{"compound": "tetragonal (P42/nmc) ZrO2 co-doped with Y on 6.25% and Ge on 3.12% of the cation sites, with compensating vacancies on 1.56% of the O sites", "system": "fully relaxed, single Zr29Y2GeO63 SQS", "method": "r2SCAN", "remark": "the same calculation in r2SCAN+rVV10 missed its lab check", "energy relative to the polar o-phase (Pca2_1) [meV per formula unit]": -20.7}
{"compound": "nonpolar orthorhombic Pbcn polymorph of HfO2 at an Ga cation fraction of 18.8% and a compensating O-vacancy site fraction of 4.69%", "system": "fully relaxed, single Hf26Ga6O61 SQS", "method": "r2SCAN", "remark": "not checked against measurements", "energy relative to the polar o-phase (Pca2_1) [meV per formula unit]": -9.0}
{"compound": "t-phase ZrO2 (space group P42/nmc) with 3.12 cation% Ga and 3.12 cation% Ta", "system": "fully relaxed, single Zr30GaTaO64 SQS", "method": "PBEsol", "remark": "the same calculation in r2SCAN+rVV10 missed its lab check", "energy relative to the polar o-phase (Pca2_1) [meV per formula unit]": 12.8}
{"compound": "nonpolar orthorhombic Pbcn polymorph of HfO2 at an Ba cation fraction of 3.12% and a compensating O-vacancy site fraction of 1.56%", "system": "fully relaxed, single Hf31BaO63 SQS", "method": "r2SCAN+rVV10", "remark": "not checked against measurements", "energy relative to the polar o-phase (Pca2_1) [meV per formula unit]": 73.1}
{"compound": "monoclinic (P21/c) HfO2 with Sn on 3.12% of the cation sites and uncompensated vacancies on 1.56% of the O sites", "system": "stress-free, one quasi-random Hf31SnO63 cell", "method": "PBEsol", "remark": "not checked against measurements", "energy relative to the polar o-phase (Pca2_1) [meV per formula unit]": -47.5}
{"compound": "antipolar orthorhombic (Pbca) HfO2 with Si on 6.25% of the cation sites, with the dopants filling adjacent cation planes in turn, normal to the polar phase's c axis", "system": "Hf30Si2O64 supercell, cell shape and volume relaxed to zero stress", "method": "r2SCAN", "remark": "not checked against measurements", "energy relative to the polar o-phase (Pca2_1) [meV per formula unit]": 17.5}
{"compound": "antipolar orthorhombic (Pbca) Hf0.5Zr0.5O2 with Te on 3.12% of the cation sites", "system": "stress-free, one quasi-random Zr16Hf15TeO64 cell", "method": "LDA", "remark": "not checked against measurements", "energy relative to the polar o-phase (Pca2_1) [meV per formula unit]": -12.5}
{"compound": "(Lu, Nb):ZrO2, antipolar orthorhombic Pbca, Lu/(all cations) = 12.5%, Nb/(all cations) = 12.5%", "system": "fully relaxed, single Zr24Lu4Nb4O64 SQS", "method": "LDA", "remark": "not checked against measurements", "energy relative to the polar o-phase (Pca2_1) [meV per formula unit]": -13.2}